1. BCl₃ on W(110): detailed balance with unit sticking on RPBE//rev-vdW-DF2 (remark: the same calculation in rev-vdW-DF2 missed its lab check on binding energies) lg(k_des/s⁻¹) at T = 200 °C 7.8, lg(k_des/s⁻¹) at T = 300 °C 9.3, lg(k_des/s⁻¹) at T = 400 °C 10.3
2. amorphous SiO₂ with a methylated surface, used as a model of SiOCH, having 2.8 Si-CH₃ and 1.4 OH per square nanometer, pentakis(dimethylamido)tantalum adsorbed on a full inhibitor layer of acetic acid (bound by AcOH + OH* → C2H3O2* + H2O; 0.7 per nm²), 10 Pa gas pressure, 1.45 nm² cell: transition-state theory on HSE06-D3(BJ)//r2SCAN+rVV10 (remark: not checked against measurements; one patch of a glass that a learned potential made; the slab may have a lower form; with estimated vibrations) log10 of the equilibrium fractional coverage of the molecular (non-dissociated) precursor state at 250 °C, ignoring its reactions -9.3
3. copper niobium telluride CuNbTe₂ (space group P2₁/m), r²SCAN geometry, b < a < c setting: HSE06 + Boltzmann transport with a constant mean free path (remark: the same calculation in r2SCAN missed its lab check; so anisotropic that a polycrystal's value can lie far from the mean) direction-averaged ordinary low-field Hall coefficient R_H at 295 K (negative for electrons) 4.78 ×10⁻¹⁰ m³/C
4. amorphous InGaZnO4, In atom (neighbours O at 1.98, 2.08, 2.10 and 2.10 Å; nearest metal Ga at 3.16 Å; 2.65 Å from the defect) at an O vacancy (charge +1; the missing O was bonded to 2 In and 2 Ga; nearest metals In at 2.0 Å, Ga at 2.1 Å, Ga at 2.3 Å, In at 2.6 Å and Zn at 2.9 Å): HSE06 on r2SCAN geometries (remark: not checked against measurements; a learned potential made the glass; it may ionize in a larger cell; this method's Ga and In couplings were 30 to 70% too small in two measured radicals; the isotropic part lacks core polarization; this form is never the stable one in HSE06) isotropic part of the ¹¹⁵In hyperfine tensor 185 MHz, principal ¹¹⁵In hyperfine coupling constant of least magnitude 180 MHz, second-strongest principal hyperfine coupling to the indium-115 nucleus 181 MHz, ¹¹⁵In HFCC (largest-magnitude principal component) 196 MHz
5. bare alpha-Al₂O₃ (0001), Al atom (bonded to 3 C, and to 3 O of the surface) of intact adsorbed AlMe3, adsorption density 0.73 nm⁻²: HSE06 ΔSCF on r2SCAN+rVV10 geometries (remark: not checked against measurements; at best metastable, as a reacted form is lower) Al 2p3/2 chemical shift referenced to Al bonded to 3 C in trimethylaluminum (TMA) vapor 0.52 eV
6. Ru(0001) precovered with 1/4 ML O in hcp hollow sites (2×2) after adsorption of 23.8 F atoms per nm², removal of one surface atom as RuF3(g), 1.01 nm² surface cell: rev-vdW-DF2//r2SCAN+rVV10 (remark: not checked against measurements; a rebuilt layer, which a real surface needn't reach; an upper bound) energy of removal at the most favourable site found, using surface ligands where any are needed 3.72 eV
7. monoclinic ZrO2 (space group P21/c), interstitial N, charge 0, spin 1/2, about C1 symmetry, nucleus: Zr with 7 O at 2.08 to 2.32 Å and 1 N at 2.22 Å, 2.22 Å from the atom with the most spin: DFT-HSE06 (remark: this charge is never the stable one; the isotropic part is numerically unsure by about 3 MHz; the isotropic part lacks core polarization) ⁹¹Zr principal hyperfine coupling constant of smallest magnitude 6.11 MHz, intermediate-magnitude principal value of the ⁹¹Zr hyperfine tensor 6.68 MHz, ⁹¹Zr hyperfine interaction tensor eigenvalue of greatest magnitude 6.73 MHz
8. reaction of the OH⁻ ion with GeH₂(SiH₃)-H (a cluster model of SiGe) in water that breaks the Ge-H bond, direct reaction in 1 M etchant without forming an adduct, 3 extra explicit solvent waters: ωB97M-V/SMD//B3LYP-D4 (remark: this method missed its lab check; the change with temperature is unreliable; ωB97M-V's barriers for Ge and SiGe are far above those from measured etch rates) Δ‡G at 80 °C (greatest increase from the reactants or any preceding local minimum) 130.1 kJ/mol, log10 of the Eyring rate constant per bond (s⁻¹) at 80 °C and 1 M etchant -6.4
9. removal of one fluorine atom from an isolated PH₂F molecule to leave PH₂: PBE0-D3(BJ)//ωB97X-D3(BJ) (remark: not checked against measurements) bond dissociation energy (BDE) at 0 K 4.58 eV
10. wurtzite Al₀.₇₅Sc₀.₂₅N carrying Si on the cation sublattice at 8.33% site occupancy and C on the anion sublattice at 8.33% site occupancy, single-domain, fully relaxed Al₃₂Sc₁₂Si₄C₄N₄₄ supercell, one special quasi-random structure: DFT-HSE06 (remark: the same calculation in r2SCAN+rVV10 missed its lab check) d33 16.1 pm/V, d31 -5.7 pm/V, d15 -2.1 pm/V, effective piezoelectric coefficient d33,f of a clamped film along c 10.11 pm/V
11. polar orthorhombic (Pca21) ZrO2 with Ta on 3.12% of the cation sites and N on 1.56% of the anion sites, stress-free, one quasi-random Zr31TaO63N cell, single domain, axis 1 the long one and 3 along the polarization as counted from fluorite: DFT-PBEsol (remark: not checked against measurements) elastic constant C44 82 GPa, elastic constant C55 85 GPa, elastic constant C66 121 GPa
12. clean RuAl(110) surface, Si atom (bonded to 2 H and 2 I) of intact adsorbed SiH2I2, adsorption density 1.00 nm⁻²: RPBE ΔSCF on r2SCAN+rVV10 geometries (remark: its lab check passed, but had no case like this; at best metastable, as a reacted form is lower) E_B(Si 2p3/2) (E_F = 0, calibrated to one experimental line) 101.04 eV
13. adsorbate-free (111) surface of CoSi₂ with Si/Co/Si as its top three atomic layers, Cl atom (bonded to Al, and to Si of the surface) of intact adsorbed AlMe2Cl, adsorption density 0.91 nm⁻²: RPBE ΔSCF on r2SCAN+rVV10 geometries (remark: its lab check passed, but had no case like this; at best metastable, as a reacted form is lower) E_B(Cl 2p3/2) (E_F = 0, calibrated to one experimental line) 198.88 eV
14. layered hexagonal (held flat) Al0.67Sc0.33N with Ga on 8.33% of the cation sites, clamped to the wurtzite phase's (0001) plane at +1% biaxial strain, one quasi-random Al28Sc16Ga4N48 cell: DFT (LDA) (remark: not checked against measurements) relative energy (wurtzite film = 0) 138.9 meV per formula unit
15. gaseous HfCl(OMe)2, name: chlorodimethoxohafnium: ωB97X-D3(BJ) R_Hf–Cl 2.375 angstrom, centre-to-ligand Hf–O distance 1.909 angstrom, ∠Cl–Hf–O 121 °, θ(O–Hf–O) 119 °
16. the reaction CH2CHC(O)CHCHCHC* → CH2CHC(O)CHCCHC* + H* on Rh(111): rev-vdW-DF2 (remark: not checked against measurements) surface reaction energy ΔE, each adsorbate in its own cell 0.07 eV
17. monoclinic gallium oxide, point defect Agᵢ, chemical potentials referenced to the elemental phases: rev-vdW-DF2 with HSE06 band edges (remark: a lower state may be missing; not checked against measurements) defect formation energy E^f for a mid-gap Fermi level 3.56 eV, stable charge state q at midgap E_F 1 e
18. dissociation of Al(acac)Cl2* into AlCl2* and acac* on Al/Co-terminated CoAl(110), acac: acetylacetonate: optB88-vdW//rev-vdW-DF2 (remark: this method puts whole depositions too far uphill) surface reaction energy ΔE, each adsorbate in its own cell 0.74 eV
19. AlH2(Me-amd) adsorbed on Al-terminated θ-CuAl2(001), Me-amd: N,N'-dimethylacetamidinate: optB88-vdW//rev-vdW-DF2 (remark: the same calculation in rev-vdW-DF2 missed its lab check on binding energies) adsorption free energy in the harmonic approximation at 200 °C and 10 Pa -0.50 eV, adsorption free energy in the harmonic approximation at 300 °C and 10 Pa -0.15 eV, adsorption free energy in the harmonic approximation at 400 °C and 10 Pa 0.20 eV
20. gas-phase reaction SnMe2Cl2 → SnMe2Cl + Cl: PBE0-D3(BJ) enthalpy of bond dissociation at 298 K 391.0 kJ/mol, entropy of reaction at 298 K and 1 bar 141 J/(mol K)
21. polar Pca2₁ phase of Hf₀.₅Zr₀.₅O₂ with 3.12 cat.% Ca and compensating vacancies on 1.56% of O sites, (001) film, +1% epitaxial strain, one Zr₁₆Hf₁₅CaO₆₃ SQS supercell: HSE06 on r2SCAN+rVV10 geometries (remark: not checked against measurements) theoretical band gap E_g (counting any defect levels) 5.08 eV
22. amorphous 2:1:1 indium-gallium-zinc oxide, O atom (of a hydroxyl; neighbours In at 2.13 Å (which has 6 O), In at 2.18 Å (6 O), In at 2.51 Å (5 O); H at 1.004 Å; 1.0 Å from the defect) at interstitial H (charge -1; as a hydroxyl; nearest metals In at 2.8 Å, In at 2.8 Å, In at 2.9 Å, In at 3.0 Å and In at 3.1 Å): HSE06 on r2SCAN geometries (remark: such values missed their lab check; a learned potential made the glass; it may ionize in a larger cell; metals trap two of the electrons, and in HSE06 such forms are almost never as stable as charge +1; includes a lasting rearrangement of the glass) oxygen-17 quadrupolar coupling C_Q -4.30 MHz, η_Q 0.63
23. La,Cl-codoped polar orthorhombic ZrO₂ (Pca2₁) with La on 3.12% of cation sites and Cl on 1.56% of anion sites, stress-free, one Zr₃₁LaO₆₃Cl SQS, monodomain, 1 = long axis, 3 = polarization direction with fluorite as the nonpolar reference: DFT-PBEsol (remark: not checked against measurements) piezoelectric constant e33 -1.56 C/m2, piezoelectric constant e31 -1.71 C/m2, piezoelectric constant e32 -1.80 C/m2, piezoelectric constant e15 -0.29 C/m2, piezoelectric constant e24 0.71 C/m2
24. HF₂⁻ attack on cluster-modeled low-k organosilicate (Si(OH)F₂-CH₃) in water with Si-C bond rupture, explicit solvation by 3 further H2O, 1 mol dm⁻³ etchant, by an associative mechanism: ωB97M-V/SMD//B3LYP-D4 (remark: this method missed its lab check) ΔG_RC relative to isolated reactants (T = 25 °C) 21.6 kJ/mol, first transition-state free energy referenced to the reactants at infinite separation (silicon–fluorine bond formation, 25 °C) 29.7 kJ/mol, Gibbs free energy of the first intermediate (adduct) relative to the separated reactants at 25 °C 15.2 kJ/mol, Gibbs energy change from the separated reactants to transition state 2 (formation of the Si–F bond accompanied by hydrogen transfer) at 25 °C 71.0 kJ/mol, second-intermediate free energy referenced to the free reactants (adduct, 25 °C) 67.2 kJ/mol, free energy of the third transition state (3 hydrogen transfers) relative to the isolated reactants at 25 °C 74.6 kJ/mol
25. clean Co(0001), reaction MoO2Cl2 → MoOCl2* + O* at a full inhibitor layer of acetylacetone (enol) (bound by Hacac → C5H7O2* + ½ H2; 2.7 per nm²), less one molecule per cell,, 10 Pa gas pressure, 1.47 nm² cell: transition-state theory on r2SCAN+rVV10 (remark: not checked against measurements; from a constrained structure, not a true saddle; with estimated vibrations) log10 of the pre-exponential factor for the reaction from the adsorbed state in s⁻¹ at 400 °C 13.2, log10 k_fwd (k_fwd in s⁻¹, adsorbed reactant) at 400 °C 9.2
26. a-InGaO (In:Ga = 2:1), O atom (bonded to 3 In; 3.61 Å from the defect) at an O vacancy holding one H (charge +1; as H on metal; the missing O was bonded to 1 In and 2 Ga; nearest metals Ga at 2.1 Å, Ga at 2.5 Å, In at 3.1 Å, Ga at 3.2 Å and Ga at 3.6 Å): DFT-r2SCAN (remark: not checked against measurements; a learned potential made the glass; without the cell's charged background, about 0.2 eV higher per unit of positive charge; with the core hole its sign may differ) ΔE_B(O 1s, initial state) with respect to the pristine-film O average -0.45 eV, initial-state O 1s core-level binding energy shift relative to the same atom in the defect-free structure -0.03 eV
27. m-hafnium oxide, point defect Oᵢ, energetically preferred configuration in each charge state: DFT-HSE06 (remark: the supercell may bias an open shell's anisotropy; not checked against measurements) dΔE_f/dε for (001) in-plane biaxial strain (positive in tension), q = +1, ε_F = 0 at the VBM -28 meV/%, formation energy strain slope, uniaxial tension ∥ [100], q = +1, E_F − E_VBM = 0 -16 meV/%
28. gas-phase reaction NH3 + cyclo[OSiH2OSiH2] → NH2SiH2OSiH2OH, second reactant: a molecular model of a siloxane ring of two Si; surface modeled: silica: transition-state theory with Eckart tunneling on ωB97M-V//ωB97X-D3(BJ) (remark: not checked against measurements) log10 P_rxn (per collision, T = 100 °C, high-pressure limit) -9.7, log10 P_rxn (per collision, T = 200 °C, high-pressure limit) -8.5, log10 P_rxn (per collision, T = 300 °C, high-pressure limit) -7.6, log10 P_rxn (per collision, T = 400 °C, high-pressure limit) -7.0
29. aqueous conversion of [InCl3(OH)(H2O)2]⁻ (distorted octahedral, singlet) to [InCl3(OH)(H2O)]⁻ (trigonal bipyramidal, singlet), balanced with H2O(l): PBE0-D3(BJ)/SMD//B3LYP-D4 with no outer waters (remark: not checked against measurements) standard Gibbs energy change (ΔG°, 25 °C) -16.1 kJ/mol
30. gaseous CuH(vtms), name: hydrido(vinyltrimethylsilane)copper: PBE0-D3(BJ)//ωB97X-D3(BJ) (remark: not checked against measurements; the double hybrid and the other functionals disagree) vertical ionization energy 8.20 eV
31. gaseous Mo(SiH3)I3: PBE0-D3(BJ)//ωB97X-D3(BJ) (remark: the singlet is spin-contaminated, so the true gap may be twice this) E_S − E_T 34.5 kJ/mol
32. titanium nitride (TiN) (space group Fm3̄m), (110) surface plane, slab with a stepped cut, 16.5 Å thick, in-plane periodicity 4.23 Å by 5.98 Å: DFT-r2SCAN (remark: r2SCAN probably overstates the clean faces' magnetism) E_vac − E_F 2.83 eV [measured: TiN (Fm-3m): work function = 3.74 eV (approximate value)]